formula & symmetry & system & functional & remark & ⁹¹Zr anisotropic hyperfine coupling constant b (A∥ = a + 2b) [MHz] \\
\hline
monoclinic zirconium(IV) oxide & P2₁/c & Ge–vacancy complex (Ge_Zr–V_O), charge -1, spin 1/2, on the O site with 3 Zr at a mean 2.09 Å, about C1 symmetry, nucleus: Zr with 6 O at 2.03 to 2.19 Å, 3.5 Å from the atom with the most spin & HSE & the isotropic part lacks core polarization & -4.74 \\